With DFT-LDA, we obtain for KCsH2Cl4 (space group I422, no. 97) a harmonic average of the effective mass of holes over crystal directions of 1.085 mₑ, a G_VRH of 6.02 GPa, an E_Hill of 16.41 GPa, an elastic stiffness coefficient c11 of 26.87 GPa and an elastic stiffness coefficient c12 of 22.65 GPa.
Calculations on CuMgCsSe2 (space group Cmme, no. 67) with HLE16 (remark: doubtful) yield a harmonic average of the effective mass of holes over crystal directions of 2.007 mₑ.
With DFT-LDA, we obtain for CuLaMgP2 (space group P3m1, no. 156) a harmonic average of the effective mass of holes over crystal directions of 0.380 mₑ, a G_VRH of 46.73 GPa, an E_Hill of 119.2 GPa, an elastic stiffness coefficient c11 of 159.6 GPa and an elastic stiffness coefficient c12 of 49.58 GPa.
With r2SCAN meta-GGA, we obtain for CuK3O2 (space group Ibam, no. 72) (remark: doubtful) a harmonic average of the effective mass of holes over crystal directions of 7.754 mₑ.
Calculations on NaMoAl2F6 (space group Fm-3m) with r2SCAN meta-GGA (remark: doubtful) yield a harmonic average of the effective mass of holes over crystal directions of 7.324 mₑ.
Calculations on NbLaMg2O6 (space group I4/m, no. 87) with TASK (remark: doubtful) yield a harmonic average of the effective mass of holes over crystal directions of 1.413 mₑ.
Calculations on SnPb3O6 (space group R-3, no. 148) with r2SCAN+rVV10 yield a harmonic average of the effective mass of holes over crystal directions of 1.327 mₑ.
Calculations on IrNaS2 (space group P3m1, no. 156) with r2SCAN meta-GGA yield a harmonic average of the effective mass of holes over crystal directions of 0.991 mₑ.